Formula; Symmetry; System; Method; Remark; Result
trigonal Ga2Fe3Nb; P-3m1; -; PBEsol+DMFT; -; "highest long-lived on-site d-electron moment in the paramagnetic (PM) phase 0.670 μ_B; instantaneous d-shell moment (maximum over sites) 1.819 μ_B; quasiparticle mass renormalization 1.659"
pyrite-type ruthenium dioxide; -; Lu atom occupying a Ru lattice site (Lu(Ru)), 1 in 8; r²SCAN; -; electronic DOS in a window of about ±0.4 eV centered on the Fermi energy 0.565 states/eV per atom
triclinic TlMoOI4; P1; neutral antisite I on the Tl sublattice (I(Tl)), 28-atom cell; LDA; "not the ground state; doubtful: the moment doesn't fit the electron count, so bands are partly filled on this k-mesh"; "net spin magnetisation per cell 1.77 μ_B; largest atomic spin magnetic moment 0.586 μ_B"
rhombohedral Rb3SbF6; R3; Sn atom occupying a Sb lattice site (Sn(Sb)), 1 in 4; r²SCAN; -; ΔE_sub 0.0 eV